A fluorine dopant on an oxygen site adjacent to an yttrium dopant on a zirconium site in ordered Hf0.5Zr0.5O2 (space group Pc) (0 charge state, polar o-phase, Hf and Zr ordered on alternate (001) planes, O site with O–Zr = 2.04–2.16 Å (×2) and O–Hf = 2.13 Å (×1)) was studied in r2SCAN (remark: such values missed their lab check, which had only other elements; the frozen core may make Hf's shifts 10 to 20% too large), where its initial-state Hf 4f core-level binding energy shift relative to the pristine crystal for an atom 3.0 Å from the defect center equals 0.15 eV.